formula; symmetry; system; functional; remark; result
bare (0001) surface of α-Al2O3; -; "Cl atom (bonded to W, and to Al of the surface; one of 2 alike) of intact adsorbed WOCl4, adsorbed at an areal density of 0.73/nm²"; r2SCAN on r2SCAN+rVV10 geometries; "partly dissociated, with a bond stretched by over 18%; at best metastable, as a reacted form is lower; a bond of the surface opens"; "ground-state Bader charge of Cl -0.75 e; Bader charge of Cl with the core hole (hole charge included) 0.01 e; screening electrons gained by the adsorbate with the core hole (Bader count, which overstates charge transfer) 0.14; spread of initial-state Cl 2p3/2 binding-energy shifts over like sites (maximum minus minimum) 0.26 eV"
bare (110)-oriented surface of rutile-structured TiO2; -; Cl atom (bonded to Ti of the surface) of reacted SiMe3Cl (split into C3H9Si (on O) and Cl (on Ti)), adsorbed at an areal density of 0.87/nm²; r2SCAN on r2SCAN+rVV10 geometries; other products may be lower; "ground-state Bader charge of Cl -0.55 e; Bader charge of Cl with the core hole (hole charge included) 0.09 e; screening electrons gained by the adsorbate with the core hole (Bader count, which overstates charge transfer) 0.33"
clean Ta(110) surface; -; "Cl atom (in Cl4Ta; bonded to Ta, and to 2 Ta of the surface; one of 2 alike) of the adsorbed product of the step TaCl5 → TaCl4* + Cl*, adsorbed at an areal density of 0.81/nm²"; r2SCAN on r2SCAN+rVV10 geometries; the product may have lower forms; "ground-state Bader charge of Cl -0.71 e; Bader charge of Cl with the core hole (hole charge included) -0.14 e; screening electrons gained by the adsorbate with the core hole (Bader count, which overstates charge transfer) 0.66"
clean (100) facet of the cubic polymorph of TaN (distorted structure); -; Cl atom (bonded to Si) of intact adsorbed Si2Cl6, adsorbed at an areal density of 0.65/nm²; r2SCAN on r2SCAN+rVV10 geometries; "the thin slab distorts; the surface is metastable, as it has a lower form; partly dissociated, with a bond stretched by over 18%"; ground-state Bader charge of Cl -0.73 e
TiC; Fm-3m; Cl trapped at a vacancy of C, Cl next to 6 Ti and 12 C; r²SCAN; -; "Cl Bader charge -0.87 e; Cl Bader volume 15.2 Å3"
bare CoSi2(111), ending in a Si-Co-Si trilayer; -; Cl atom (bonded to Ga) of intact adsorbed GaCl3, coverage 0.91 per nm²; r2SCAN on r2SCAN+rVV10 geometries; "partly dissociated, with a bond stretched by over 18%; at best metastable, as a reacted form is lower"; "ground-state Bader charge of Cl -0.55 e; Bader charge of Cl with the core hole (hole charge included) 0.07 e; screening electrons gained by the adsorbate with the core hole (Bader count, which overstates charge transfer) 0.58"
Si(111) surface with each outermost Si atom capped by one Cl atom; -; "surface Cl atom (bonded to Ru of the adsorbate; 2.3 Å above the adsorbate-free surface's top heavy atom) beside reacted RuO4 (split into ClO2Ru (with Cl from the slab, on Si) and 2 × O (on Si)), adsorbed at an areal density of 0.87/nm²"; r2SCAN on r2SCAN+rVV10 geometries; other products may be lower; ground-state Bader charge of Cl -0.38 e
0.25 ML O(fcc)/Ir(111)-(2×2); -; "Cl atom (bonded to Mo; Cl-Mo 2.29 Å) of intact adsorbed MoCl5, adsorbed at an areal density of 0.98/nm²"; r2SCAN on r2SCAN+rVV10 geometries; "may be in another magnetic state; at best metastable, as a reacted form is lower; a bond of the surface opens"; "ground-state Bader charge of Cl -0.45 e; Bader charge of Cl with the core hole (hole charge included) 0.06 e; screening electrons gained by the adsorbate with the core hole (Bader count, which overstates charge transfer) 0.93"